Calculated properties

crystal & symmetry & case & theory & remark & binding energy of interstitial helium to the vacancy excluding ZPE (positive for attraction) [eV] & binding energy E_b between the vacancy and the He interstitial (zero-point vibrations included, positive if binding is favourable) [eV] \\
\hline
Al2Au & Fm-3m & one He atom captured by the Au monovacancy, He coordinated by 8 Al and 5 Au & r2SCAN & not checked against measurements; a site further from the vacancy may bind it more & -0.08 & -0.09 \\